Computed values

compound & theory & result \\
\hline
film of MoP(10-10) on hexagonal GaN(10-10) & r2SCAN+rVV10 & d$_{min}$ (film–substrate) 1.80 Å; interface dipole potential 1.78 eV \\
film of Pd(111) on InGaO$_{3}$(0001) & r2SCAN+rVV10 & d$_{min}$ (film–substrate) 2.08 Å; interface dipole potential 0.294 eV \\
film of cubic C(111) on CaCd$_{2}$P$_{2}$(0001) & r2SCAN+rVV10 & d$_{min}$ (film–substrate) 2.01 Å \\
P-3m1 Ge2As2Te5(0001) on Fd-3m C(110) & r2SCAN+rVV10 & d$_{min}$ (film–substrate) 2.13 Å \\
Fm-3m RbBr(100) on Fd-3m Si(111), fit 2 & r2SCAN+rVV10 & d$_{min}$ (film–substrate) 2.44 Å \\
P213 RhSi(100) on P3221 SiO2(01-11) & r2SCAN+rVV10 & d$_{min}$ (film–substrate) 1.65 Å; interface dipole potential -0.512 eV \\
P63/mmc Zr(10-11) on I4/mcm KN3(001) & r2SCAN+rVV10 & d$_{min}$ (film–substrate) 2.01 Å; interface dipole potential 0.293 eV \\
film of Al(111) on RbDyS$_{2}$(10-14) & r2SCAN+rVV10 & d$_{min}$ (film–substrate) 2.36 Å; interface dipole potential 1.27 eV \\
Fm-3m Ag(110) on Pnma La2TiO5(100) & r2SCAN+rVV10 & d$_{min}$ (film–substrate) 2.38 Å; interface dipole potential 1.17 eV \\
film of CoSi(111) on SrZn$_{2}$P$_{2}$(0001) & r2SCAN+rVV10 & d$_{min}$ (film–substrate) 2.23 Å; interface dipole potential 0.815 eV \\
film of NdSe(100) on tetragonal PbTiO$_{3}$(210) & r2SCAN+rVV10 & d$_{min}$ (film–substrate) 2.32 Å; interface dipole potential -0.609 eV \\
film of Ag(111) on K$_{2}$SO$_{4}$(100) & r2SCAN+rVV10 & d$_{min}$ (film–substrate) 2.55 Å; interface dipole potential 1.20 eV \\